HfSi$_2$(010)/PdSb$_2$(110) by r2SCAN+rVV10 -> W$_{sep}$ 2.46 J/m2, shortest film–substrate distance 2.39 angstrom, ΔΦ (HfSi$_2$ relative to PdSb$_2$) -0.39 eV
Ta$_2$Se(001)/YRh$_2$(100) by r2SCAN+rVV10 -> W$_{sep}$ 1.57 J/m2, shortest film–substrate distance 2.42 angstrom, ΔΦ (Ta$_2$Se relative to YRh$_2$) -0.61 eV
Ag(111)/SiC(110) (zinc blende type) stack by r2SCAN+rVV10 (remark: this method failed its lab check) -> W$_{sep}$ 1.86 J/m2, work of adhesion (limited to the metal's work of cohesion) 1.86 J/m2, angle of contact 60 deg [observed: Ag on SiC: work of adhesion = 0.232 J/m² (ceramic, 1283 K, liquid metal, carburated reaction-bonded SiC, sessile drop contact angle)]
Co(0001)/HfO$_2$(001) (baddeleyite type) stack by r2SCAN+rVV10 (remark: this method failed a lab check: a work of adhesion's change between two substrates) -> W$_{sep}$ 1.57 J/m2, work of adhesion (limited to the metal's work of cohesion) 1.57 J/m2, angle of contact 113 deg
I4/mmm NbGa3(101) on P21/c La2SiO5(10-1) by r2SCAN+rVV10 (remark: this method failed a lab check: work of separation) -> W$_{sep}$ 1.25 J/m2
MgF$_2$(110)/CdZnTe$_2$(100) [zincblende (110)] by r2SCAN+rVV10 -> W$_{sep}$ 0.60 J/m2, shortest film–substrate distance 2.38 angstrom, interface dipole barrier 0.37 eV
Fe(110)/Ga$_2$O$_3$(100) (β-gallia type) stack by r2SCAN+rVV10 (remark: this method failed a lab check: a work of adhesion's change between two substrates) -> W$_{sep}$ 1.19 J/m2, work of adhesion (limited to the metal's work of cohesion) 1.19 J/m2, angle of contact 125 deg
Ba$_2$ZrO$_4$(001)/AlP(110) by r2SCAN+rVV10 -> W$_{sep}$ 0.71 J/m2, shortest film–substrate distance 1.71 angstrom, interface dipole barrier -2.06 eV
HfN(100)/MgBr$_2$(0001) by r2SCAN+rVV10 (remark: this method failed a lab check: work of separation) -> W$_{sep}$ 0.40 J/m2
TaC(100)/Ca$_4$Bi$_2$O(001) by r2SCAN+rVV10 (remark: this method failed a lab check: work of separation) -> W$_{sep}$ 0.91 J/m2
I4/mmm Sr2TiO4(001) on P-3m1 ZrSe2(0001) by r2SCAN+rVV10 -> W$_{sep}$ 0.40 J/m2, shortest film–substrate distance 3.08 angstrom, interface dipole barrier -1.15 eV
YNiSb(110)/KNdTe$_2$(10-14) by r2SCAN+rVV10 -> W$_{sep}$ 0.90 J/m2, shortest film–substrate distance 2.65 angstrom, interface dipole barrier -0.05 eV
CoAl(100)/ZnAs$_2$(100) by r2SCAN+rVV10 (remark: this method failed a lab check: work of separation) -> W$_{sep}$ 3.13 J/m2
TeO$_2$(101)/CaO$_2$(001) by r2SCAN+rVV10 -> W$_{sep}$ 0.65 J/m2, shortest film–substrate distance 2.23 angstrom, interface dipole barrier -0.17 eV
Bi$_2$O$_2$Se(103)/cubic ZnS(110) by r2SCAN+rVV10 -> W$_{sep}$ 0.61 J/m2, shortest film–substrate distance 1.97 angstrom, interface dipole barrier -0.70 eV
Mo$_3$Si(110)/Cu$_6$Sn$_5$(100) by r2SCAN+rVV10 -> W$_{sep}$ 3.76 J/m2, shortest film–substrate distance 2.55 angstrom, ΔΦ (Mo$_3$Si relative to Cu$_6$Sn$_5$) -0.52 eV
P-6m2 MoC(11-20) on P63/mmc MoSe2(0001) by r2SCAN+rVV10 (remark: this method failed a lab check: work of separation) -> W$_{sep}$ 1.16 J/m2
P4/mbm YB4(100) on Pnma BiCuS2(100) by r2SCAN+rVV10 (remark: this method failed a lab check: work of separation) -> W$_{sep}$ 2.26 J/m2
Si$_3$Ge(112) [diamond structure (110)]/CoAl$_2$O$_4$(110) by r2SCAN+rVV10 -> W$_{sep}$ 1.61 J/m2, shortest film–substrate distance 1.74 angstrom, interface dipole barrier 0.69 eV
YZn(110)/Mg$_3$NF$_3$(100) by r2SCAN+rVV10 (remark: this method failed a lab check: work of separation) -> W$_{sep}$ 0.90 J/m2
TiAl(001)/RuSe$_2$(100) by r2SCAN+rVV10 (remark: this method failed a lab check: work of separation) -> W$_{sep}$ 3.44 J/m2
AlP(110)/cubic CdSe(110) by r2SCAN+rVV10 -> W$_{sep}$ 0.64 J/m2, shortest film–substrate distance 2.27 angstrom, interface dipole barrier 0.02 eV
DyH$_2$(111)/Ti$_5$Te$_4$(110) by r2SCAN+rVV10 -> W$_{sep}$ 1.04 J/m2, shortest film–substrate distance 1.89 angstrom, ΔΦ (DyH$_2$ relative to Ti$_5$Te$_4$) -0.85 eV
GaP(100)/Bi$_2$TeO$_6$(010) by r2SCAN+rVV10 -> W$_{sep}$ 2.12 J/m2, shortest film–substrate distance 1.93 angstrom, interface dipole barrier 0.77 eV